Simulation summary

With r²SCAN+rVV10, we obtain for CuPI5 (P1) a formation energy per atom of -0.06 eV/atom.